Simulation summary

Within a learned potential (on structures that it relaxed and DFT didn't), PrCrN3 (C2/c) (ion: Cu, by: interstitial, directions: 1) is found to have a migration barrier for interstitial Cu along the easiest path, by a learned potential of 0.35 eV.
Mg5Co2O8 (Immm) (ion: Cu, by: interstitial, directions: 1) was studied in a learned potential (on structures that it relaxed and DFT didn't), where its migration barrier for interstitial Cu along the easiest path, by a learned potential equals 6.12 eV.
Ba2BiScO6 (Fm-3m) (ion: Cu, by: interstitial, directions: 1) was studied in a learned potential (on structures that it relaxed and DFT didn't), where its migration barrier for interstitial Cu along the easiest path, by a learned potential equals 0.90 eV.
Within a learned potential (on structures that it relaxed and DFT didn't), Ni7Ga2O10 (P21/m) (ion: Cu, by: interstitial, directions: 1) is found to have a migration barrier for interstitial Cu along the easiest path, by a learned potential of 2.47 eV.
Ca2Mo3O8 (P63mc) (ion: Cu, by: interstitial, directions: 1) was studied in a learned potential (on structures that it relaxed and DFT didn't), where its migration barrier for interstitial Cu along the easiest path, by a learned potential equals 1.15 eV.
Within a learned potential (on structures that it relaxed and DFT didn't), Y3Ta7O22 (P321) (ion: Cu, by: interstitial, directions: 1) is found to have a migration barrier for interstitial Cu along the easiest path, by a learned potential of 2.64 eV.
Within a learned potential (on structures that it relaxed and DFT didn't), double perovskite Y2CoMnO6 (ion: Cu, by: interstitial, directions: 1) is found to have a migration barrier for interstitial Cu along the easiest path, by a learned potential of 1.06 eV.
Within a learned potential (on structures that it relaxed and DFT didn't), Ca6Sc2O9 (P-31m) (ion: Cu, by: interstitial, directions: 1) is found to have a migration barrier for interstitial Cu along the easiest path, by a learned potential of 3.06 eV.
Within a learned potential (on structures that it relaxed and DFT didn't), ordered Ga0.75Al1.25O3 (Imma) (ion: Cu, by: interstitial, directions: 1) is found to have a migration barrier for interstitial Cu along the easiest path, by a learned potential of 3.61 eV.
MgSn2O5 (Cmcm) (ion: Cu, by: interstitial, directions: 1) was studied in a learned potential (on structures that it relaxed and DFT didn't), where its migration barrier for interstitial Cu along the easiest path, by a learned potential equals 1.37 eV.